DFT results

formula  symmetry  theory  remark  excess enthalpy over a mechanical mixture of Pnnm In4Se3 and Pnnm In4S3 [meV per atom]
In8SeS5  P2/m  DFT (LDA)  -  1.888
ordered In4Se1.25S1.75  Pm  DFT-PBEsol  doubtful: it includes the strain energy of another functional's geometry  4.254